Calculated properties

Formula & Symmetry & Method & Result \\
\hline
CsNaMnF$_{5}$ & Amm2 & r²SCAN+U & heat of formation -2.95 eV/atom \\
half-Heusler MgAuSn & F-43m & the RPA on formation and cohesion (on PBEsol's orbitals) & cohesive energy in the random-phase approximation 3.01 eV/atom \\
ZrSnN$_{2}$ & R3m & DFT (r2SCAN) & mean atomic volume 16.5 A^3/atom \\
Cs2Se & Cmce & an optimally tuned hybrid with spin-orbit coupling & computed energy gap 2.93 eV \\